When the reaction O-H* + Mo(PhEt)2 → O-Mo(PhEt)(PhEt·H)* (Mo(PhEt)2 = bis(ethylbenzene)molybdenum) at a full inhibitor layer of butylphosphonic acid (bound by BuPO3H2 + OH* → PC4H10O3* + H2O; 3.4 per nm²), less one molecule per cell, on amorphous SiO2 with 4.1 OH/nm² (A = 1.45 nm² per cell) is calculated with rev-vdW-DF2//r2SCAN+rVV10 (remark: not checked against measurements; a spectator ligand has slipped on or left its metal; an unconfirmed saddle; one patch of a glass that a learned potential made; the slab has a lower form), the transition-state energy relative to the separated reactants is 2.19 eV, the activation barrier from the adsorbed state is 2.91 eV and the shift of the transition-state energy by the inhibitor, inhibited less uninhibited surface, each at its best site is 2.24 eV.